{"compound": "tetragonal B3As2Sb", "space_group": "No. 119", "system": "at 5 GPa", "method": "r2SCAN", "lattice constant a [Å]": 3.452, "lattice constant c [Å]": 14.70, "density [g/cm³]": 5.765, "mean distance to the nearest neighbour [Å]": 2.094, "shortest distance from B to its first shell of neighbours [Å]": 2.071, "longest distance from B to its first shell of neighbours [Å]": 2.201}